Simulation summary

PET-MAD (a learned potential) predicts that the O-covered Al–Mo–Al(111) surface under a strain of +8% has an adsorption energy of atomic oxygen at 1/4 monolayer coverage of -5.36 eV, an E_ads(O) from 1/4 to 1/2 ML of -5.52 eV, an O adsorption energy (θ = 1/2 → 1 ML) of -6.18 eV and a wavenumber of the perpendicular mode of adsorbed O at 1/4 ML of 294 1/cm.